Simulation summary

r²SCAN+rVV10 predicts that Si/Sn co-substituted HfO$_2$ (monoclinic, P21/c) with cation fractions of 6.25% and 6.25%, respectively (zero external stress, random alloy modelled by one Hf$_{28}$Si$_2$Sn$_2$O$_{64}$ SQS) (remark: not checked against measurements) has a Hill bulk modulus of 209 GPa and a Hill shear modulus of 89 GPa.
PBEsol ΔSCF on r²SCAN+rVV10 geometries predicts that a Cl atom (bonded to Si) of intact adsorbed SiCl4 on clean (100) facet of the cubic polymorph of TaN (distorted structure) (coverage 0.65 × 10¹⁴ cm⁻²) (remark: not checked against measurements; the thin slab distorts; the surface is metastable, as it has a lower form; partly dissociated, with a bond stretched by over 18%; the slab is probably too thin, so it may be 0.4 eV off; at best metastable, as a reacted form is lower) has a core-level Cl 2p3/2 binding-energy shift (relative to Cl bonded to Si in gaseous SiCl4, after adding the adsorbate-free surface's work function) of -3.54 eV.